Calculated properties

near-interface Ga vacancy in an a-SiO2/a-InGaZnO4 stack, 2.6 Å into the a-InGaZnO4 from interface 1; DFT-r2SCAN (remark: one site in one model; a metastable level in HSE06; the glass itself may hold the carrier; the defect moves or rebonds away from this site; includes a wider rearrangement of the stack; the same calculation in HSE06 missed its lab check); transition level above valence band of amorphous InGaZnO4 (+2/+1) 0.31 eV
O-site C with added F close to the a-Al2O3/a-InGaZnO4 interface, 1.2 Å into the a-InGaZnO4 from interface 1; DFT-r2SCAN (remark: one site in one model; one charge is only metastable; the glass itself may hold the carrier; a nearby site is lower; a lower state of another sort isn't counted; includes a wider rearrangement of the stack; the same calculation in HSE06 missed its lab check); transition level above valence band of amorphous InGaZnO4 (+4/+3) -0.03 eV